First-principles data

Ge(001)–Al2O3 interface, O atom (bonded to 2 Ge at 1.81 to 1.84 Å and 1 Al at 2.07 Å; at the interface) in a stack
functional: HSE06
remark: one small model of the interface
q_O (IAO, ground state): -0.78 e

amorphous SiO2 on amorphous InGaZnO4, O atom (bonded to 1 Si at 1.65 Å and 2 In at 2.17 to 2.18 Å; 3.1 Å from the defect's centre; 0.1 Å into the amorphous InGaZnO4 from the interface) at an O vacancy with added N (charge +4; spin moment 1 μB; 0.4 Å into the amorphous SiO2 from the interface) in a stack
functional: HSE06
remark: one small model of the interface; includes a wider rearrangement of the stack; atoms move off their sites; the passivant doesn't stay bonded at the defect
q_O (IAO, ground state): -0.84 e

amorphous HfO2 on amorphous SiO2, O atom (bonded to 3 Hf at 2.08 to 2.13 Å; 2.1 Å from the defect's centre; 5.2 Å into the amorphous HfO2 from the interface) at an O vacancy (charge +2; 5.5 Å into the amorphous HfO2 from the interface) in a stack
functional: HSE06
remark: one small model of the interface
q_O (IAO, ground state): -0.79 e

HfO2/SiO2/Si(110), O atom (bonded to 2 Si at 1.61 to 1.63 Å with an angle of 135°; 2.6 Å into the amorphous SiO2 from the SiO2/HfO2 interface nearest the channel's lower face) in a stack
functional: HSE06
remark: one small model of the interface
q_O (IAO, ground state): -0.91 e

SiO2/Si(001) (model 3), O atom (bonded to 2 Si at 1.61 to 1.62 Å with an angle of 157°; 4.7 Å into the amorphous SiO2 from the interface) in a stack
functional: HSE06
remark: one small model of the interface
q_O (IAO, ground state): -0.92 e

amorphous Al2O3 on amorphous InGaZn4O7, O atom (bonded to 1 Sn at 1.97 Å, 1 In at 2.15 Å and 2 Zn at 2.15 to 2.25 Å; bonded to the added Sn; 3.6 Å into the amorphous InGaZn4O7 from the interface) at Sn on Zn's site with added H (charge +3; 3.3 Å into the amorphous InGaZn4O7 from the interface) in a stack
functional: HSE06
remark: one small model of the interface
q_O (IAO, ground state): -1.03 e

bilayer of a-HfO2 on top of a-InGa3Zn2O8, O atom (bonded to 1 Ga at 1.84 Å, 2 Zn at 2.00 to 2.05 Å and 1 In at 2.16 Å; 3.6 Å into the amorphous InGa3Zn2O8 from the interface) in a stack
functional: HSE06
remark: one small model of the interface
q_O (IAO, ground state): -1.03 e

Si0.75Ge0.25(110)/SiO2 heterostructure with the Si0.75Ge0.25 epitaxially strained to Si, O atom (bonded to 1 H at 0.96 Å and 1 Si at 1.61 Å with an angle of 123°; 5.7 Å into the amorphous SiO2 from the interface) in a stack
functional: HSE06
remark: one small model of the interface
q_O (IAO, ground state): -0.85 e